{"compound": "beta-Ga2O3", "space_group": "C2/m, monoclinic", "system": "complex formed by the O vacancy and a N-on-O substitution (VO–NO), charge +2, spin 1/2, on the O site with 4 Ga at a mean 2.01 Å and the O site with 3 Ga at a mean 1.87 Å, about C1 symmetry, nucleus: Ga with 3 O at 1.83 to 1.87 Å and 1 N at 1.90 Å, 1.9 Å from the atom with the most spin", "method": "PBEsol on HSE06 geometries", "⁶⁹Ga quadrupole coupling constant [MHz]": 13.0, "∫(ρ↑ − ρ↓) dV over the atom's Voronoi cell [electrons]": 0.000}
{"compound": "4H-SiC", "system": "Ir at an interstitial site (Ir(i)), net spin moment: 0 μB for charge +1, 1 μB for charge 0", "method": "DD-r²SCAN", "remark": "such values missed their lab check", "luminescence band width at 0 K for capture of an electron by the defect with charge +1 [eV]": 0.29, "PL FWHM (0 K, hole capture, initial charge 0) [eV]": 0.34}
{"compound": "Si(111) with one F on each top Si atom", "system": "etch step (*Si)3Si• + COF2(g) → (*Si)3SiF + COF(g) (the dangling bond taking F from COF2), surface unit cell of 1.15 nm²", "method": "r²SCAN+rVV10", "d(Si–F) of the new bond in the product [angstrom]": 1.60}
{"compound": "amorphous InGaZnO_x (In/Ga/Zn molar ratio 1/2/1)", "system": "Ga atom (with a share of the trapped electrons; neighbours O at 1.88, 1.88 and 1.89 Å; nearest metal In at 2.67 Å; 1.57 Å from the defect) at an O vacancy (charge 0; the missing O was bonded to 1 In, 2 Ga and 1 Zn; nearest metals Ga at 1.6 Å, In at 1.6 Å, Zn at 1.9 Å, Ga at 3.2 Å and Ga at 3.2 Å)", "method": "r²SCAN", "remark": "not checked against measurements; a learned potential made the glass; includes a lasting rearrangement of the glass; with the core hole its sign may differ", "initial-state Ga 1s binding energy relative to the average for gallium in the defect-free film [eV]": 0.13, "initial-state Ga 1s core-level shift (CLS) from the same atom's binding energy in the pristine structure [eV]": 0.21}
{"compound": "NH2/OH/NH-terminated amorphous Si2N2O (1.7, 3.4 and 3.4 groups/nm², respectively)", "system": "reaction N-H* + RuO4 → N-RuO3(OH)*, 1.18 nm² slab cell, gas phase at 10 Pa", "method": "transition-state theory on r²SCAN+rVV10", "remark": "this method missed its lab check on sticking probabilities; an electron probably moves on adsorption; its edge-sharing tetrahedra may be unusually reactive; one patch of a glass that a learned potential made; the slab has a lower form; with estimated vibrations", "log10 of the pre-exponential factor for the reaction from the adsorbed state in s⁻¹ at 250 °C": 11.4, "log10 of the first-order rate constant for reaction of the adsorbed species, in s⁻¹, at 250 °C": -0.5}
{"compound": "TS of the protolysis SiHCl3(g) + HCOOH(g) → SiCl3OCHO(g) + H2(g)", "system": "reaction path with 2S+1 = 1", "method": "ωB97X-D3(BJ)", "hydrogen–hydrogen separation in the developing bond [angstrom]": 1.05, "H-H Mayer bond order (forming bond)": 0.37}
{"compound": "ligand detachment step on W(110) (W((CH3)3CN)(N(CH3)2)* → (CH3)3CN* + W(N(CH3)2)*)", "method": "RPBE//rev-vdW-DF2", "remark": "this method puts whole depositions too far uphill", "ΔE of reaction with adsorbates at infinite separation [eV]": 0.27}
{"compound": "amorphous TiO2 with 4.1 OH/nm²", "system": "bis(ethylcyclopentadienyl)ruthenium adsorbed on a full inhibitor layer of acetic acid (bound by AcOH + OH* → C2H3O2* + H2O; 4.1 per nm²), 1.46 nm² slab cell, gas phase at 10 Pa", "method": "transition-state theory on rev-vdW-DF2//r²SCAN+rVV10", "remark": "not checked against measurements; one patch of a glass that a learned potential made; with estimated vibrations", "log10 of the equilibrium site occupancy (fraction of sites) by the intact molecule at 250 °C, neglecting reactions": -6.6}
{"compound": "Hf2PdSb3", "space_group": "P-4m2, tetragonal", "system": "r2SCAN-optimized geometry", "method": "r²SCAN + Boltzmann transport with a constant relaxation time", "remark": "this method missed its lab check on Hall coefficients for a constant mean free path; so anisotropic that a polycrystal's value can lie far from the mean", "initial slope dρ_H/dB of the ordinary Hall resistivity for B ∥ a at 295 K (negative if electron-like) [×10⁻¹⁰ m³/C]": 5.96, "initial slope dρ_H/dB of the ordinary Hall resistivity at 295 K for B ∥ c (negative if electron-like) [×10⁻¹⁰ m³/C]": -1.05, "direction-averaged ordinary low-field Hall coefficient R_H at 295 K (negative for electrons) [×10⁻¹⁰ m³/C]": 3.63}
{"compound": "amorphous InGaZnO4 of low density (4.75 g/cm³)", "system": "Ga atom (bonded to 4 O at 1.81 to 1.91 Å) (the higher in coupling of 2 such), defect-free, quenched sample 1", "method": "HSE06 on r²SCAN geometries", "remark": "such values missed their lab check; a learned potential made the glass", "⁷¹Ga quadrupole coupling constant (C_Q) [MHz]": -18.7}
{"compound": "amorphous indium-zinc oxide (2:1 In:Zn)", "system": "In atom (neighbours O at 2.05, 2.08, 2.16, 2.17 and 2.28 Å; nearest metal Zn at 3.07 Å; 2.37 Å from the defect) at interstitial H (charge +1; as a hydroxyl; nearest metals In at 2.4 Å, In at 2.7 Å, In at 2.8 Å, In at 2.9 Å and In at 3.3 Å)", "method": "LAK ΔSCF on r²SCAN geometries", "remark": "not checked against measurements; a learned potential made the glass; without the cell's charged background, about 0.2 eV higher per unit of positive charge", "XPS chemical shift ΔE_b of the In 3d level relative to its mean in the defect-free film [eV]": 0.18}
{"compound": "reaction HF* → F* + H* on Al-terminated θ-CuAl2(001) precovered with 10.9 F per nm²", "system": "1.46 nm² surface supercell", "method": "harmonic transition-state theory on r²SCAN+rVV10//rev-vdW-DF2", "remark": "the same calculation in rev-vdW-DF2 missed its lab check on clean surfaces' barriers; the layer has a lower arrangement that the search missed; the barrier may be too high, as the path starts above the reactants' lowest state; the surface itself rearranges; counts from the reactant's rearranged layer; the top may be too high, as its layer is in a higher form than the reactant's; the search may have missed a lower arrangement of the layer; may include a further rebuilding of the surface; any barrier to entering the layer is left out; the saddle is mainly another motion than the bond's breaking", "log10 of the probability of reaction per impinging gas molecule at 300 °C, provided the layer does not block it": -3.0}